Simulation summary

[transition-state theory on RPBE//r2SCAN+rVV10] amorphous SiO2 with a surface F coverage of 4.1 nm⁻², etch step (*O)3SiF + H2O(g) → (*O)2SiF(OH) + *OH (H2O breaking the Si-O back bond), reacting Si: initial d(Si-F) = 1.56 Å, d(Si-O) = 1.61, 1.62, 1.64 Å, 1.62 Å bond broken, 1.45 nm² supercell (remark: r2SCAN+rVV10 missed its lab check on barriers; one patch of a glass that a learned potential made; one site of one small amorphous model; the surface is metastable, as it has a lower form): log10 of the rate of crossing the barrier in s⁻¹ (from the gas at 1 Torr, per free site, 25 °C) = -18.7, log10 of the rate of crossing the barrier in s⁻¹ (from the gas at 1 Torr, per free site, 250 °C) = -9.9, log10 of the rate of crossing the barrier in s⁻¹ (from the gas at 1 Torr, per free site, 600 °C) = -5.1
[transition-state theory on HSE06-D3(BJ)//r2SCAN+rVV10] Ge(111), with one Br on each top Ge atom, etch step Cl2(g) → Cl (on a further Br) + Cl (on a further Ge), with the surface's Ge-Br parted, which frees BrCl (the first reaction of Cl2 near the Ge-Ge back bond of (*Ge)3GeBr), 1.25 nm² cell (remark: r2SCAN+rVV10 missed its lab check on barriers; another bond may react more easily): log10 of the rate of crossing the barrier in s⁻¹ (from the gas at 1 Torr, per free site, 25 °C) = -38.3, log10 of the rate of crossing the barrier in s⁻¹ (from the gas at 1 Torr, per free site, 250 °C) = -20.6, log10 of the rate of crossing the barrier in s⁻¹ (from the gas at 1 Torr, per free site, 600 °C) = -11.1, log10 of the rate constant of crossing the barrier in s⁻¹ (from the adsorbed state, 25 °C) = -31.6, log10 of the rate constant of crossing the barrier in s⁻¹ (from the adsorbed state, 250 °C) = -12.9